Calculated properties

KYP4O12 (space group C2/c); r2SCAN shifted to the HSE06 gap; direct absorption edge (α = 1 μm⁻¹) 8.09 eV; theoretical absorption onset energy minus bandgap 0.61 eV; direct absorption edge (α = 10 μm⁻¹) 8.88 eV; coefficient of direct absorption for 589 nm light 0.00 per μm; ideal PCE at 0.5 μm absorber thickness (direct transitions only) 0.0 %
γ-UO₃ (space group I4₁/amd); r2SCAN shifted to the HSE06 gap; direct absorption edge (α = 1 μm⁻¹) 4.06 eV; theoretical absorption onset energy minus bandgap 0.28 eV; direct absorption edge (α = 10 μm⁻¹) 4.28 eV; coefficient of direct absorption for 589 nm light 0.00 per μm; ideal PCE at 0.5 μm absorber thickness (direct transitions only) 0.0 %
Pb4La2O7 (space group P-1); r2SCAN+rVV10 shifted to the HSE06 gap; direct absorption edge (α = 1 μm⁻¹) 3.27 eV; theoretical absorption onset energy minus bandgap 0.14 eV; direct absorption edge (α = 10 μm⁻¹) 3.56 eV; coefficient of direct absorption for 589 nm light 0.00 per μm; ideal PCE at 0.5 μm absorber thickness (direct transitions only) 2.3 %
tolbachite (CuCl2) (space group C2/m); r2SCAN+rVV10 shifted to the HSE06 gap; direct absorption edge (α = 1 μm⁻¹) 2.90 eV; theoretical absorption onset energy minus bandgap 0.02 eV; direct absorption edge (α = 10 μm⁻¹) 3.03 eV; coefficient of direct absorption for 589 nm light 0.00 per μm; ideal PCE at 0.5 μm absorber thickness (direct transitions only) 5.7 %
rhombohedral Sr₂SeBr₂ (space group R3̄m); r2SCAN+rVV10 shifted to the HSE06 gap; direct absorption edge (α = 1 μm⁻¹) 4.71 eV; theoretical absorption onset energy minus bandgap 0.32 eV; direct absorption edge (α = 10 μm⁻¹) 4.76 eV; coefficient of direct absorption for 589 nm light 0.00 per μm; ideal PCE at 0.5 μm absorber thickness (direct transitions only) 0.0 %
orthorhombic TaNbO₅ (space group Pnma); r2SCAN shifted to the HSE06 gap; direct absorption edge (α = 1 μm⁻¹) 4.07 eV; theoretical absorption onset energy minus bandgap 0.12 eV; direct absorption edge (α = 10 μm⁻¹) 4.70 eV; coefficient of direct absorption for 589 nm light 0.00 per μm; ideal PCE at 0.5 μm absorber thickness (direct transitions only) 0.0 %
monoclinic K₂U₃TaO₁₂ (space group C2/m); r2SCAN+U shifted to the HSE06 gap; direct absorption edge (α = 1 μm⁻¹) 4.18 eV; theoretical absorption onset energy minus bandgap 1.27 eV; direct absorption edge (α = 10 μm⁻¹) 4.44 eV; coefficient of direct absorption for 589 nm light 0.00 per μm; ideal PCE at 0.5 μm absorber thickness (direct transitions only) 1.0 %
orthorhombic C₄H₆ClN₃O₅ (space group Pca2₁); r2SCAN+rVV10 shifted to the HSE06 gap; direct absorption edge (α = 1 μm⁻¹) 4.75 eV; theoretical absorption onset energy minus bandgap 0.00 eV; direct absorption edge (α = 10 μm⁻¹) 4.79 eV; coefficient of direct absorption for 589 nm light 0.00 per μm; ideal PCE at 0.5 μm absorber thickness (direct transitions only) 0.0 %
LiCoBr3 (space group Ama2); r2SCAN+U+rVV10 shifted to the HSE06 gap; direct absorption edge (α = 1 μm⁻¹) 4.06 eV; theoretical absorption onset energy minus bandgap 0.15 eV; direct absorption edge (α = 10 μm⁻¹) 4.36 eV; coefficient of direct absorption for 589 nm light 0.00 per μm; ideal PCE at 0.5 μm absorber thickness (direct transitions only) 0.0 %
rhombohedral Cs₂RbMo₃F₁₂ (space group R3̄m); r2SCAN+U shifted to the HSE06 gap; direct absorption edge (α = 1 μm⁻¹) 4.44 eV; theoretical absorption onset energy minus bandgap 1.08 eV; direct absorption edge (α = 10 μm⁻¹) 7.40 eV; coefficient of direct absorption for 589 nm light 0.00 per μm; ideal PCE at 0.5 μm absorber thickness (direct transitions only) 0.1 %
monoclinic CsAsF₄ (space group P2₁); r2SCAN shifted to the HSE06 gap; direct absorption edge (α = 1 μm⁻¹) 6.24 eV; theoretical absorption onset energy minus bandgap 0.01 eV; direct absorption edge (α = 10 μm⁻¹) 6.27 eV; coefficient of direct absorption for 589 nm light 0.00 per μm; ideal PCE at 0.5 μm absorber thickness (direct transitions only) 0.0 %
Ba2EuPaO6 (space group P21/c); r2SCAN shifted to the HSE06 gap; direct absorption edge (α = 1 μm⁻¹) 3.49 eV; theoretical absorption onset energy minus bandgap 0.04 eV; direct absorption edge (α = 10 μm⁻¹) 3.57 eV; coefficient of direct absorption for 589 nm light 0.00 per μm; ideal PCE at 0.5 μm absorber thickness (direct transitions only) 1.1 %
tetragonal RbLi₂AsS₄ (space group I4̄2m); r2SCAN shifted to the HSE06 gap; direct absorption edge (α = 1 μm⁻¹) 3.73 eV; theoretical absorption onset energy minus bandgap 0.70 eV; direct absorption edge (α = 10 μm⁻¹) 4.27 eV; coefficient of direct absorption for 589 nm light 0.00 per μm; ideal PCE at 0.5 μm absorber thickness (direct transitions only) 0.9 %
monoclinic BaGa₂Si₂O₈ (space group P2₁/c); r2SCAN shifted to the HSE06 gap; direct absorption edge (α = 1 μm⁻¹) 6.81 eV; theoretical absorption onset energy minus bandgap 0.74 eV; direct absorption edge (α = 10 μm⁻¹) 7.34 eV; coefficient of direct absorption for 589 nm light 0.00 per μm; ideal PCE at 0.5 μm absorber thickness (direct transitions only) 0.0 %
triclinic C₁₄H₁₈N₂OS (space group P1̄); r2SCAN+rVV10 shifted to the HSE06 gap; direct absorption edge (α = 1 μm⁻¹) 4.34 eV; theoretical absorption onset energy minus bandgap 0.10 eV; direct absorption edge (α = 10 μm⁻¹) 4.36 eV; coefficient of direct absorption for 589 nm light 0.00 per μm; ideal PCE at 0.5 μm absorber thickness (direct transitions only) 0.0 %
PbMgHg2F8 (space group P2/m); r2SCAN shifted to the HSE06 gap; direct absorption edge (α = 1 μm⁻¹) 4.58 eV; theoretical absorption onset energy minus bandgap 0.76 eV; direct absorption edge (α = 10 μm⁻¹) 4.70 eV; coefficient of direct absorption for 589 nm light 0.00 per μm; ideal PCE at 0.5 μm absorber thickness (direct transitions only) 0.0 %
BaSrYBiO6 (space group P222); r2SCAN shifted to the HSE06 gap; direct absorption edge (α = 1 μm⁻¹) 4.12 eV; theoretical absorption onset energy minus bandgap 0.40 eV; direct absorption edge (α = 10 μm⁻¹) 4.50 eV; coefficient of direct absorption for 589 nm light 0.00 per μm; ideal PCE at 0.5 μm absorber thickness (direct transitions only) 0.0 %
C6H8N2NiO4S (space group Cmcm); r2SCAN+rVV10 shifted to the HSE06 gap; direct absorption edge (α = 1 μm⁻¹) 3.85 eV; theoretical absorption onset energy minus bandgap 0.02 eV; direct absorption edge (α = 10 μm⁻¹) 3.88 eV; coefficient of direct absorption for 589 nm light 0.00 per μm; ideal PCE at 0.5 μm absorber thickness (direct transitions only) 0.2 %
orthorhombic Fr₂ZnSe₂ (space group Ibam); r2SCAN+rVV10 shifted to the HSE06 gap; direct absorption edge (α = 1 μm⁻¹) 2.90 eV; theoretical absorption onset energy minus bandgap 0.18 eV; direct absorption edge (α = 10 μm⁻¹) 3.86 eV; coefficient of direct absorption for 589 nm light 0.00 per μm; ideal PCE at 0.5 μm absorber thickness (direct transitions only) 5.4 %
NaTl3Mo2O8 (space group P-3m1); r2SCAN shifted to the HSE06 gap; direct absorption edge (α = 1 μm⁻¹) 4.60 eV; theoretical absorption onset energy minus bandgap 0.18 eV; direct absorption edge (α = 10 μm⁻¹) 4.93 eV; coefficient of direct absorption for 589 nm light 0.00 per μm; ideal PCE at 0.5 μm absorber thickness (direct transitions only) 0.0 %
tetragonal KMnCl₂F (space group P4/mmm); r2SCAN+U shifted to the HSE06 gap; direct absorption edge (α = 1 μm⁻¹) 5.94 eV; theoretical absorption onset energy minus bandgap 0.46 eV; direct absorption edge (α = 10 μm⁻¹) 6.20 eV; coefficient of direct absorption for 589 nm light 0.00 per μm; ideal PCE at 0.5 μm absorber thickness (direct transitions only) 0.0 %
tetragonal Ca₂CuO₂Br₂ (space group I4/mmm); r2SCAN+rVV10 shifted to the HSE06 gap; direct absorption edge (α = 1 μm⁻¹) 3.55 eV; theoretical absorption onset energy minus bandgap 0.53 eV; direct absorption edge (α = 10 μm⁻¹) 3.65 eV; coefficient of direct absorption for 589 nm light 0.00 per μm; ideal PCE at 0.5 μm absorber thickness (direct transitions only) 0.9 %
rhombohedral ordered K₀.₅Na₀.₅F (space group R3̄m); r2SCAN shifted to the HSE06 gap; direct absorption edge (α = 1 μm⁻¹) 8.35 eV; theoretical absorption onset energy minus bandgap 0.03 eV; direct absorption edge (α = 10 μm⁻¹) 8.92 eV; coefficient of direct absorption for 589 nm light 0.00 per μm; ideal PCE at 0.5 μm absorber thickness (direct transitions only) 0.0 %
triclinic NaZnAsO₄·2H₂O (space group P1̄); r2SCAN shifted to the HSE06 gap; direct absorption edge (α = 1 μm⁻¹) 5.43 eV; theoretical absorption onset energy minus bandgap 0.15 eV; direct absorption edge (α = 10 μm⁻¹) 5.94 eV; coefficient of direct absorption for 589 nm light 0.00 per μm; ideal PCE at 0.5 μm absorber thickness (direct transitions only) 0.0 %